Calculated properties

GaAlAs2 (P-4m2) with Mg on 12.5% of the Ga sites (1.4×10²¹ cm⁻³), ordered alloy, periodic array of neutral dopants, at the undoped r2SCAN lattice, no spin-orbit coupling; LAK on r2SCAN geometries (remark: the same calculation in HSE06 missed its lab check); calculated band-gap change ΔEg for jellium hole doping of the pure host to the same carrier concentration 0.018 eV; increase in the optical gap ΔEg,opt (undoped host, equal hole density in jellium) 0.340 eV; optical effective mass of the undoped host with the same number of holes in a jellium background 0.529 m_0; bare plasma frequency ωp of the pristine host at equal hole density in a uniform neutralising background 1.89 eV
InAlP₂ (space group P-4m2) in which Cd replaces 3.12% of the In atoms (3.4×10²⁰ cm⁻³), periodically doped ordered alloy, neutral impurities, r2SCAN cell parameters from before doping, excluding SOC; LAK on r2SCAN geometries (remark: the same calculation in HSE06 missed its lab check); calculated band-gap change ΔEg for jellium hole doping of the pure host to the same carrier concentration 0.012 eV; optical effective mass of the undoped host with the same number of holes in a jellium background 0.637 m_0; bare plasma frequency ωp of the pristine host at equal hole density in a uniform neutralising background 0.858 eV
GaSb (F-43m) with a substitutional beryllium concentration of 1.1×10²¹ cm⁻³ (6.25% of the gallium sublattice), non-SOC calculation, ordered array of charge-neutral dopants, undoped r2SCAN+rVV10 cell parameters; LAK on r2SCAN geometries (remark: the same calculation in HSE06 missed its lab check); calculated band-gap change ΔEg for jellium hole doping of the pure host to the same carrier concentration -0.010 eV; increase in the optical gap ΔEg,opt (undoped host, equal hole density in jellium) 0.694 eV; optical effective mass of the undoped host with the same number of holes in a jellium background 0.356 m_0; bare plasma frequency ωp of the pristine host at equal hole density in a uniform neutralising background 2.06 eV
γ-InSe (R3m) with Cl on 6.25% of the Se sites (1.1×10²¹ cm⁻³), bulk layered crystal, periodic array of neutral dopants, site beside 3 In (in its layer's upper half, along z), at the undoped r2SCAN+rVV10 lattice, no spin-orbit coupling; HSE06 on r2SCAN+rVV10 geometries (remark: this method missed its lab check); calculated band gap change of the undoped host at the same electron concentration in a jellium background -0.038 eV
Pmc21 MgZnO₂ doped with 1.3×10^21 cm^-3 Ce on Mg sites (6.25% substitution), periodically doped ordered alloy, neutral impurities, r2SCAN cell parameters from before doping, excluding SOC; TASK on r2SCAN geometries (remark: the same calculation in HSE06 missed its lab check); calculated band gap change of the undoped host at the same electron concentration in a jellium background -0.095 eV; blue shift of the absorption edge of the undoped host at the same electron concentration in jellium 0.948 eV; optical effective mass of the undoped host with the same number of electrons added in a jellium background 0.512 m_0; bare plasma frequency ωp of the dopant-free host with equally many electrons in jellium 1.89 eV
GaP (F-43m) with Si replacing 3.12% of the P atoms (7.7×10²⁰ cm⁻³), periodic dopants in the neutral charge state, lattice vectors of the r2SCAN-relaxed undoped host, spin-orbit effects omitted; r2SCAN meta-GGA (remark: the same calculation in HSE06 missed its lab check); calculated band-gap change ΔEg for jellium hole doping of the pure host to the same carrier concentration 0.024 eV; optical effective mass of the undoped host with the same number of holes in a jellium background 0.458 m_0; bare plasma frequency ωp of the pristine host at equal hole density in a uniform neutralising background 1.52 eV
InGaZnO₄ in the R3m structure with 11.1% Ta occupancy of the Zn positions (dopant density 1.4×10²¹ cm⁻³), crystalline, Ga and Zn in distinct layers, ordered neutral dopants, lattice constants fixed at pristine r2SCAN values, dopant site symmetry m, SOC neglected; HSE06 on r2SCAN geometries (remark: this method missed its lab check; another form is close in energy, and other methods may prefer it); calculated band gap change of the undoped host at the same electron concentration in a jellium background -0.200 eV; blue shift of the absorption edge of the undoped host at the same electron concentration in jellium 1.808 eV; optical effective mass of the undoped host with the same number of electrons added in a jellium background 0.593 m_0; bare plasma frequency ωp of the dopant-free host with equally many electrons in jellium 2.52 eV
GaP (F-43m) with Te replacing 1.56% of the P atoms (3.9×10²⁰ cm⁻³), periodic dopants in the neutral charge state, lattice vectors of the r2SCAN-relaxed undoped host, spin-orbit effects omitted; LAK on r2SCAN geometries (remark: the same calculation in HSE06 missed its lab check); calculated band gap change of the undoped host at the same electron concentration in a jellium background 0.001 eV
BAs (F-43m) with a substitutional magnesium concentration of 2.3×10²¹ cm⁻³ (6.25% of the boron sublattice), periodic dopants in the neutral charge state, lattice vectors of the r2SCAN-relaxed undoped host, spin-orbit effects omitted; LAK on r2SCAN geometries (remark: the same calculation in HSE06 missed its lab check); calculated band-gap change ΔEg for jellium hole doping of the pure host to the same carrier concentration 0.036 eV; optical effective mass of the undoped host with the same number of holes in a jellium background 0.389 m_0; bare plasma frequency ωp of the pristine host at equal hole density in a uniform neutralising background 2.84 eV
2H-MoS2 (P63/mmc) with N on 2.08% of the S sites (7.7×10²⁰ cm⁻³), bulk layered crystal, periodic array of neutral dopants, at the undoped r2SCAN+rVV10 lattice, no spin-orbit coupling; LAK on r2SCAN+rVV10 geometries (remark: the same calculation in HSE06 missed its lab check); calculated band-gap change ΔEg for jellium hole doping of the pure host to the same carrier concentration 0.004 eV; optical effective mass of the undoped host with the same number of holes in a jellium background 0.855 m_0; bare plasma frequency ωp of the pristine host at equal hole density in a uniform neutralising background 1.11 eV
AlSb (F-43m) with a substitutional tellurium concentration of 1.1×10²¹ cm⁻³ (6.25% of the antimony sublattice), non-SOC calculation, ordered array of charge-neutral dopants, undoped r2SCAN+rVV10 cell parameters; r2SCAN meta-GGA (remark: the same calculation in HSE06 missed its lab check); calculated band gap change of the undoped host at the same electron concentration in a jellium background -0.016 eV
BAs (F-43m) with S replacing 1.56% of the As atoms (5.7×10²⁰ cm⁻³), periodic dopants in the neutral charge state, lattice vectors of the r2SCAN-relaxed undoped host, spin-orbit effects omitted; r2SCAN meta-GGA (remark: the same calculation in HSE06 missed its lab check); calculated band gap change of the undoped host at the same electron concentration in a jellium background -0.005 eV; optical effective mass of the undoped host with the same number of electrons added in a jellium background 0.330 m_0; bare plasma frequency ωp of the dopant-free host with equally many electrons in jellium 1.54 eV
c-BN:O (F-43m) with O_N on 1.56% of N sites, 1.3×10²¹ cm⁻³, periodic dopants in the neutral charge state, lattice vectors of the r2SCAN-relaxed undoped host, spin-orbit effects omitted; HSE06 on r2SCAN geometries (remark: this method missed its lab check); calculated band gap change of the undoped host at the same electron concentration in a jellium background -0.063 eV; optical effective mass of the undoped host with the same number of electrons added in a jellium background 0.400 m_0; bare plasma frequency ωp of the dopant-free host with equally many electrons in jellium 2.14 eV
substitutional Si_(1−x)Be_x (Fd-3m, x = 3.12%, [Be] = 1.5×10²¹ cm⁻³), periodic dopants in the neutral charge state, lattice vectors of the r2SCAN-relaxed undoped host, spin-orbit effects omitted; HSE06 on r2SCAN geometries (remark: this method missed its lab check); calculated band-gap change ΔEg for jellium hole doping of the pure host to the same carrier concentration 0.006 eV; optical effective mass of the undoped host with the same number of holes in a jellium background 0.429 m_0; bare plasma frequency ωp of the pristine host at equal hole density in a uniform neutralising background 3.16 eV
Ta-doped Zn₂SnO₄ (P₄₁₂₂) with 6.25% of the Sn sites substituted (7.7×10²⁰ cm⁻³), periodic dopants in the neutral charge state, lattice vectors of the r2SCAN-relaxed undoped host, spin-orbit effects omitted; TASK on r2SCAN geometries (remark: the same calculation in HSE06 missed its lab check); calculated band gap change of the undoped host at the same electron concentration in a jellium background -0.028 eV; blue shift of the absorption edge of the undoped host at the same electron concentration in jellium 0.858 eV; optical effective mass of the undoped host with the same number of electrons added in a jellium background 0.414 m_0; bare plasma frequency ωp of the dopant-free host with equally many electrons in jellium 1.60 eV
BAs (F-43m) with a substitutional beryllium concentration of 2.3×10²¹ cm⁻³ (6.25% of the boron sublattice), periodic dopants in the neutral charge state, lattice vectors of the r2SCAN-relaxed undoped host, spin-orbit effects omitted; HSE06 on r2SCAN geometries (remark: this method missed its lab check); calculated band-gap change ΔEg for jellium hole doping of the pure host to the same carrier concentration -0.035 eV; optical effective mass of the undoped host with the same number of holes in a jellium background 0.374 m_0; bare plasma frequency ωp of the pristine host at equal hole density in a uniform neutralising background 2.90 eV